At the rev-vdW-DF2//r2SCAN+rVV10 level, the reaction O-H* + HfCl4 → O-HfCl3* + HCl at a full inhibitor layer of 3-hexyne (bound by hexyne + H* → C6H11*; 2.7 per nm²) on amorphous WO3 with 4.1 OH per nm² (a model of tungsten's native oxide) (1.46 nm² cell) (remark: not checked against measurements; from a constrained structure, not a true saddle; one patch of a glass that a learned potential made; the products lie above the transition state) shows an apparent barrier (transition state vs. separated reactants) of 0.76 eV and a transition-state energy difference between the inhibited and uninhibited surfaces (inhibited − uninhibited, each at its best site) of 1.37 eV. At the transition-state theory on rev-vdW-DF2//r2SCAN+rVV10 level, the reaction O-H* + Ru(acac)3 → O-Ru(acac)2* + Hacac (Ru(acac)3 = tris(acetylacetonato)ruthenium) at a full inhibitor layer of (dimethylamino)trimethylsilane (bound by SiMe3(NMe2) + H* → SiC3H9* + C2H7N; 2.8 per nm²), less one molecule per cell, on amorphous SiO2 with 4.1 OH/nm² (1.45 nm² periodic slab, gas held at 10 Pa) (remark: not checked against measurements; from a constrained structure, not a true saddle; one patch of a glass that a learned potential made; the slab has a lower form; the top may be a constrained point on the way into the layer; with estimated vibrations) shows a log10 of the reaction probability per surface collision at 250 °C of -20.5.